Computed values

gas-phase dissociative ionization e⁻ + SiF2(NMe2) → SiF2⁺ + NMe2 + 2 e⁻ by ωB97M-V//ωB97X-D3(BJ) (remark: not checked against measurements) -> thermodynamic threshold (T = 0 K) 12.65 eV
the gas-phase ligand exchange MoH2Cp2 + AlCl3 → MoHCp2Cl + AlHCl2 by transition-state theory with Eckart tunneling on PBE0-D3(BJ)//ωB97X-D3(BJ) (remark: not checked against measurements; the pair may be trapped as a complex) -> log10 k_HPL at 100 °C (k in cm³/molecule/s) -20.9, log10 k_HPL at 200 °C (k in cm³/molecule/s) -18.5, log10 k_HPL at 300 °C (k in cm³/molecule/s) -17.4, log10 k_HPL at 400 °C (k in cm³/molecule/s) -17.0
amorphous 1:3:2 indium-gallium-zinc oxide, O atom (neighbours Ga at 1.81 Å (which has 4 O), In at 2.11 Å (5 O), In at 2.34 Å (5 O); 2.06 Å from the defect) at an O vacancy (charge +2; the missing O was bonded to 1 In, 1 Ga and 1 Zn; nearest metals Zn at 1.7 Å, Ga at 2.0 Å, In at 2.3 Å, Ga at 2.6 Å and Ga at 2.8 Å) by r2SCAN with a full core hole (remark: such values missed their lab check; a learned potential made the glass) -> shift in the O K-edge absorption threshold with respect to the same atom without the defect -0.01 eV, O K-edge XANES centroid shift (same atom, with defect minus without) -0.20 eV
clean (110) surface of RuAl, Cl atom (bonded to W, and to Ru of the surface; Cl-W 2.42 Å, Cl-surface Ru 2.44 Å) of intact adsorbed WOCl4, adsorption density 1.00 nm⁻² by PBEsol ΔSCF on r2SCAN+rVV10 geometries (remark: not checked against measurements; at best metastable, as a reacted form is lower) -> Cl 2p3/2 core-electron binding energy shift (ΔCEBE) relative to Cl bound to W in an isolated WOCl4 molecule once the adsorbate-free substrate's work function is added -2.53 eV
clean (110) surface of molybdenum, reaction [C5H7O2]* + MoCl5 → Cl* + [C5H7O2]MoCl4* at a full inhibitor layer of acetylacetone (enol) (bound by Hacac → C5H7O2* + ½ H2; 3.3 per nm²), 10 Pa gas pressure, 1.54 nm² cell by transition-state theory on r2SCAN+rVV10 (remark: not checked against measurements; each molecule is taken to wait as the bound ion; from a constrained structure, not a true saddle; the adsorbed precursor is ionized, so this holds only at about one per cell; with estimated vibrations) -> Arrhenius parameter E_a for the rate constant from the adsorbed state at 400 °C 1.33 eV, lg(A/s⁻¹) for the forward reaction of the adsorbed reactant, T = 400 °C 12.0, common logarithm of the forward reaction rate coefficient (per second, from the adsorbed state) at 400 °C 2.0, log10(r_fwd / s⁻¹) per site at 400 °C, reverse reaction neglected 1.9
amorphous phase of InGaZnO4 (270 K/ps quench), O atom (bonded to 1 In, 1 Ga and 2 Zn; 3.68 Å from the defect) at interstitial H (charge -1; as a hydroxyl; nearest metals Ga at 2.4 Å, In at 2.5 Å, Zn at 2.6 Å, In at 2.7 Å and Zn at 2.7 Å) by DFT (r2SCAN) (remark: not checked against measurements; a learned potential made the glass; it may ionize in a larger cell; metals trap two of the electrons, and in HSE06 such forms are almost never as stable as charge +1; includes a lasting rearrangement of the glass; without the cell's charged background, about 0.2 eV higher per unit of positive charge; with the core hole its sign may differ) -> initial-state ΔBE(O 1s) vs. the O mean in the defect-free film -0.12 eV, O 1s binding energy shift in the initial-state approximation, relative to the same atom without the defect 0.01 eV
beta-Ga2O3, As_O center, charge +2, spin 1/2, on the O site with 3 Ga at a mean 1.91 Å, about C1 symmetry, nucleus: O with 3 Ga at 1.84 to 1.98 Å, 2.96 Å from the atom with the most spin by hybrid DFT (HSE06) (remark: this charge is never the stable one) -> isotropic hyperfine parameter a for ¹⁷O -39.4 MHz, b(¹⁷O) in A∥ = a + 2b -9.97 MHz, nuclear quadrupole coupling constant of ¹⁷O 5.59 MHz, asymmetry parameter η 0.48, N↑ − N↓ in the atom's Voronoi cell 0.066 electrons, s-orbital spin population in the atom's PAW sphere 0.005 electrons
methylated amorphous SiO2 with 2.8 Si-CH3/nm² and 1.4 OH/nm² (model of SiOCH), C6H6 adsorbed, supercell area of 1.45 nm² by HSE06-D3(BJ)//r2SCAN+rVV10 (remark: not checked against measurements; one patch of a glass that a learned potential made; the slab may have a lower form) -> non-dissociative adsorption energy (negative if bound) -0.70 eV
antipolar Pbca phase of ZrO2, in-plane lattice fixed to the polar phase's (111) plane at +1% biaxial strain, most stable orientation of this phase by r2SCAN+rVV10 -> average Bader charge per Zr atom 2.69 e, average Bader charge per O atom -1.35 e
gaseous Te(SH), name: (sulfanyl)tellurium by ωB97M-V//ωB97X-D3(BJ) (remark: not checked against measurements) -> VIE 8.56 eV, vertical electron affinity 1.86 eV, adiabatic electron affinity E_ea 2.00 eV, vertical photodetachment energy of the anion 2.03 eV
BN (F-43m), antiphase boundary on (110), after sliding sideways from the ideal structure by DFT (r2SCAN) -> excess volume per unit fault area, ΔV/A 0.069 Å
amorphous In-Ga-Zn oxide (In:Ga:Zn = 10:1:1), In atom (bonded to 6 O; 3.61 Å from the defect) at an O vacancy holding one H (charge -1; as H on metal; the missing O was bonded to 4 In; nearest metals In at 2.2 Å, In at 2.2 Å, In at 2.2 Å, In at 2.3 Å and In at 3.6 Å) by DFT (r2SCAN) (remark: such values missed their lab check, which had only other elements; a learned potential made the glass; it may ionize in a larger cell; metals trap two of the electrons, and in HSE06 such forms are almost never as stable as charge +1; the sign means little, as η is near 1) -> quadrupole coupling constant C_Q of ¹¹⁵In 118 MHz, electric field gradient asymmetry parameter 0.93